hexagonal La2O3 [P-3m1], Sb on La's site, charge -2, on the O site with 4 La at 2.37 to 2.45 Å by r²SCAN (remark: such values missed their lab check, which had only other elements) → initial-state La 3d core-level binding energy shift relative to the pristine crystal for an atom 2.6 Å from the defect center -0.20 eV, initial-state La 3d core-level binding energy shift relative to the pristine crystal for an atom 2.9 Å from the defect center -0.20 eV, initial-state La 3d core-level binding energy shift relative to the pristine crystal for an atom 3.0 Å from the defect center -0.15 eV, initial-state La 3d core-level binding energy shift relative to the pristine crystal for an atom 3.2 Å from the defect center 0.05 eV, initial-state La 3d core-level binding energy shift relative to the pristine crystal for an atom 4.2 Å from the defect center -0.31 eV, initial-state La 3d core-level binding energy shift relative to the pristine crystal for an atom 4.4 Å from the defect center -0.35 eV